Computed values

## YOBr (space group R-3m, rhombohedral)
G0W0 from r2SCAN results
offset of the lowest direct bandgap above the fundamental bandgap in one-shot GW before excitonic corrections: 0.26 eV

## Cs3Pb2F9 (space group R3m, rhombohedral)
derived from G0W0 from HSE06 results
ΔEg (G₀W₀ − HSE06): 1.99 eV